According to r2SCAN, an O atom (bonded to 1 In and 2 Ga; 3.88 Å from the defect) at interstitial H (charge -1; as a hydroxyl; nearest metals Ga at 2.5 Å, In at 2.7 Å, In at 2.8 Å, In at 3.2 Å and Ga at 3.2 Å) in amorphous phase of In-Ga-Zn-O with 1:4:1 cation stoichiometry (remark: not checked against measurements; a learned potential made the glass; metals trap two of the electrons, and in HSE06 such forms are almost never as stable as charge +1; without the cell's charged background, about 0.2 eV higher per unit of positive charge; with the core hole its sign may differ) has an initial-state O 1s core-level binding energy shift relative to the O average in the defect-free film of -0.10 eV and an initial-state O 1s core-level binding energy shift relative to the same atom in the defect-free structure of -0.20 eV.
According to r2SCAN, an O atom (bonded to 2 In and 1 Zn; 2.86 Å from the defect) at interstitial H (charge -1; as H on metal; nearest metals Zn at 1.6 Å, Zn at 1.7 Å, Zn at 2.8 Å, Zn at 2.8 Å and Ga at 3.0 Å) in amorphous phase of In-Ga-Zn-O with 2:1:3 cation stoichiometry (remark: not checked against measurements; a learned potential made the glass; usually not the lowest form at this charge; without the cell's charged background, about 0.2 eV higher per unit of positive charge; with the core hole its sign may differ) has an initial-state O 1s core-level binding energy shift relative to the O average in the defect-free film of -0.43 eV and an initial-state O 1s core-level binding energy shift relative to the same atom in the defect-free structure of -0.16 eV.
According to r2SCAN, an O atom (bonded to 2 In and 1 Zn; 3.69 Å from the defect) at an O vacancy (charge +2; the missing O was bonded to 3 In and 1 Zn; nearest metals Zn at 2.0 Å, In at 2.2 Å, In at 2.6 Å, Zn at 2.8 Å and In at 3.2 Å) in amorphous phase of In-Ga-Zn-O with 2:1:2 cation stoichiometry (remark: not checked against measurements; a learned potential made the glass; without the cell's charged background, about 0.2 eV higher per unit of positive charge; with the core hole its sign may differ) has an initial-state O 1s core-level binding energy shift relative to the O average in the defect-free film of -0.53 eV and an initial-state O 1s core-level binding energy shift relative to the same atom in the defect-free structure of -0.18 eV.